* SiC [P6_3mc, no. 186], V_Si in the C core of the 90° basal-plane Shockley partial dislocation, 4H polytype, Burgers vector 1/3⟨1-100⟩, line along ⟨11-20⟩, glide plane (0001), core structure: glide set, with the single-period reconstruction, one defect per 12.3 Å of line: HSE06 on r2SCAN geometries (remark: not checked against measurements; a neighbour fills the vacancy at the core or in the bulk) most stable charge state (at the core, Fermi level at mid-gap) 0.00 e, most stable charge state (in the bulk, Fermi level at mid-gap) 1 e, transition level above the bulk valence band (+2/0, at the core) 1.23 eV, transition level above the bulk valence band (+2/+1, in the bulk) 1.31 eV, transition level above the bulk valence band (+1/-1, in the bulk) 2.05 eV, transition level above the bulk valence band (-1/-2, in the bulk) 2.41 eV
* one excess Pb atom in methyl-terminated silicate glass (SiCOH) having 2 methyl groups per 3 Si atoms, Fermi level at mid-gap: r2SCAN+rVV10 on r2SCAN geometries (remark: not checked against measurements; the glass is a bond-switching model; a higher charge may be more stable) most stable charge state 1 e
* K atom dissolved interstitially in amorphous AlN, Fermi level at mid-gap: PBEsol on r2SCAN geometries (remark: not checked against measurements; a learned potential made the glass) most stable charge state 1 e
* Si [Fd-3m, no. 227], B on an interstitial site at the Shockley partial with a 90° angle between Burgers vector and dislocation line, Burgers vector 1/6⟨112⟩, line along ⟨110⟩, glide plane (111), core structure: glide set, with the single-period reconstruction, one defect per 15.4 Å of line: HSE06 on r2SCAN geometries (remark: not checked against measurements) most stable charge state (at the core, Fermi level at mid-gap) 0.00 e, most stable charge state (in the bulk, Fermi level at mid-gap) 1 e, transition level above the bulk valence band (+1/0, at the core) 0.16 eV, transition level above the bulk valence band (0/-1, at the core) 0.65 eV, transition level above the bulk valence band (+1/-1, in the bulk) 0.89 eV
* Sr atom dissolved interstitially in amorphous SiO2, Fermi level at mid-gap: r²SCAN (remark: not checked against measurements; a learned potential made the glass) most stable charge state 2 e
* Ba atom dissolved interstitially in amorphous SiO2, Fermi level at mid-gap: DD-PBE0 on r2SCAN geometries (remark: not checked against measurements; a learned potential made the glass) most stable charge state 2 e
* Ru atom dissolved interstitially in amorphous Nb2O5, Fermi level at mid-gap: r2SCAN+rVV10 on r2SCAN geometries (remark: not checked against measurements; a learned potential made the glass) most stable charge state 3 e
* extra strontium atom in CH2-bridged organosilicate glass (SiCOH) with a CH2 bridge fraction of 0.25, Fermi level at mid-gap: PBEsol on r2SCAN geometries (remark: not checked against measurements; the glass is a bond-switching model) most stable charge state 2 e
* an extra Ir atom in amorphous HfSiO4, Fermi level at mid-gap: r2SCAN+rVV10 on r2SCAN geometries (remark: not checked against measurements; a learned potential made the glass) most stable charge state 1 e
* Ru atom dissolved interstitially in amorphous AlN, Fermi level at mid-gap: DD-PBE0 on r2SCAN geometries (remark: not checked against measurements; a learned potential made the glass) most stable charge state 0.00 e
* GaN [P6_3mc, no. 186], B replacing Ga at a mixed edge–screw threading dislocation with an a+c Burgers vector, Burgers vector 1/3⟨11-23⟩, line along [0001], glide plane (1-100), lowest core structure found, one defect per 10.4 Å of line: HSE06 on r2SCAN geometries (remark: not checked against measurements) most stable charge state (at the core, Fermi level at mid-gap) 0.00 e, most stable charge state (in the bulk, Fermi level at mid-gap) 0.00 e
* interstitial Au impurity in a-Si:H with hydrogen concentration of 10 at.%, Fermi level at mid-gap: r²SCAN (remark: not checked against measurements; a learned potential made the glass; no lower charge was tried) most stable charge state -1 e
* Cs_i in a-SiCN:H ([H] = 39 at.%), Fermi level at mid-gap: PBEsol on r2SCAN geometries (remark: not checked against measurements; the glass is a bond-switching model) most stable charge state 1 e
* GaAs [F-43m, no. 216], Si substituting for As at the As core of a 30° Shockley partial, Burgers vector 1/6⟨112⟩, line along ⟨110⟩, glide plane (111), core structure: glide set, with its core atoms paired along the line, one defect per 16.0 Å of line: HSE06 on r2SCAN geometries (remark: not checked against measurements) most stable charge state (at the core, Fermi level at mid-gap) -1 e, most stable charge state (in the bulk, Fermi level at mid-gap) -1 e
* Sc_i in a-SiCN:H ([H] = 39 at.%), Fermi level at mid-gap: DD-PBE0 on r2SCAN geometries (remark: not checked against measurements; the glass is a bond-switching model) most stable charge state 1 e
* extra Al atom in H-free amorphous silicon oxycarbide with 9% C, Fermi level at mid-gap: DD-PBE0 on r2SCAN geometries (remark: not checked against measurements; the glass is a bond-switching model) most stable charge state 1 e
* Ru atom dissolved interstitially in amorphous GeSe2, Fermi level at mid-gap: HSE06 on r2SCAN geometries (remark: not checked against measurements; a learned potential made the glass; the guest binds to a flaw of the glass in some cells) most stable charge state 0.00 e
* excess Mg atom dissolved in fluorosilicate glass (SiOF) at 7% F, Fermi level at mid-gap: PBEsol on r2SCAN geometries (remark: not checked against measurements; the glass is a bond-switching model) most stable charge state 2 e
* an extra Cu atom in amorphous SiOCN with 11% H, Fermi level at mid-gap: PBEsol on r2SCAN geometries (remark: not checked against measurements; the glass is a bond-switching model) most stable charge state 1 e
* interstitial metal atom, Ga, in a-SiN:H with hydrogen concentration of 20 at.%, Fermi level at mid-gap: DD-PBE0 on r2SCAN geometries (remark: not checked against measurements; the glass is a bond-switching model; the guest binds to a flaw of the glass in some cells) most stable charge state 1 e
* K atom dissolved interstitially in amorphous ZrO2, Fermi level at mid-gap: DD-PBE0 on r2SCAN geometries (remark: not checked against measurements; a learned potential made the glass) most stable charge state 1 e
* Na atom dissolved interstitially in amorphous SiO2, Fermi level at mid-gap: r2SCAN+rVV10 on r2SCAN geometries (remark: not checked against measurements; a learned potential made the glass) most stable charge state 1 e
* Sc atom dissolved interstitially in amorphous InGaZnO4, Fermi level at mid-gap: DD-PBE0 on r2SCAN geometries (remark: not checked against measurements; a learned potential made the glass) most stable charge state 3 e
* Ge [Fd-3m, no. 227], Cu substituting for Ge at the 30° Shockley partial, Burgers vector 1/6⟨112⟩, line along ⟨110⟩, glide plane (111), core structure: glide set, with its core atoms paired along the line, one defect per 16.1 Å of line: HSE06 on r2SCAN geometries (remark: not checked against measurements; an electronic state is unsure) most stable charge state (at the core, Fermi level at mid-gap) -1 e, most stable charge state (in the bulk, Fermi level at mid-gap) -2 e, transition level above the bulk valence band (+1/0, in the bulk) 0.02 eV, transition level above the bulk valence band (0/-1, in the bulk) 0.10 eV, transition level above the bulk valence band (-1/-2, in the bulk) 0.36 eV, transition level above the bulk valence band (-2/-3, in the bulk) 0.55 eV